Calculated properties

Compound, Symmetry, Case, Functional, Remark, e²qQ/h (⁹¹Zr) [MHz], net spin within the atom's Voronoi cell [electrons]
monoclinic ZrO2, P21/c, "C replacing O (CO), charge +2, spin 1, on the O site with 3 Zr at a mean 2.09 Å, about C1 symmetry, nucleus: Zr with 6 O at 2.03 to 2.19 Å and 1 C at 2.40 Å, 2.4 Å from the atom with the most spin", DD-PBE0 on HSE06 geometries, this charge is never the stable one; the ground state is unsure, 38.6, 0.086
HfZrO4, Pc, "H–O complex (H_i–O_i), polar orthorhombic phase, Hf and Zr in alternate (001) planes, charge 0, spin 1/2, about C1 symmetry, nucleus: Zr with 7 O at 2.10 to 2.24 Å, 3.6 Å from the atom with the most spin", PBEsol on HSE06 geometries, this charge is never the stable one, -15.8, 0.006